Task: estimate the r²SCAN+rVV10 result for the added Hf atom (originally bonded to 6 F) carrying 3 CH3 (the surface has 3 F fewer) on HfF4(100) with one added HfF4 unit (1.52 nm² cell).
Answer: Bader charge q of the hafnium atom 2.39 e, summed ligand Bader charge -1.53 e, outward displacement of the Hf atom 0.92 angstrom, shortest bond distance from the Hf atom to the surface 2.18 angstrom and number of surface bonds retained by the Hf atom 2

Task: estimate the r²SCAN+rVV10 result for a top Hf atom (originally bonded to 4 O and 3 Cl) carrying 2 HCOO (the surface has 2 Cl fewer) on chlorinated (-111)-oriented slab of monoclinic HfO2 with 9.2 × 10¹⁴ chlorine atoms per cm² (1.31 nm² supercell) (remark: includes the strain of a crowded layer).
Answer: Bader charge q of the hafnium atom 2.62 e, summed ligand Bader charge -1.45 e, outward displacement of the Hf atom 2.51 angstrom, shortest bond distance from the Hf atom to the surface 2.06 angstrom and number of surface bonds retained by the Hf atom 3

Q: What does r²SCAN+rVV10 give for a top Hf atom (originally bonded to already come out onto the surface, 6.3 Å from its site, and has 6 F) carrying 4 acac (the surface has 4 F fewer) on fluorinated m-HfO2(-111), F areal density 18.3 × 10¹⁴ cm⁻² (surface: rebuilt, cell area: 1.31 nm²) (remark: a state may be metastable; crowded by its periodic images; the surface has many rebuilt forms, and lower ones may exist; the surface is metastable, as it has a lower form)?
A: The Bader charge q of the hafnium atom is 2.85 e, the summed ligand Bader charge is -2.53 e, the outward displacement of the Hf atom is 0.02 angstrom, the shortest bond distance from the Hf atom to the surface is 2.14 angstrom and the number of surface bonds retained by the Hf atom is 2.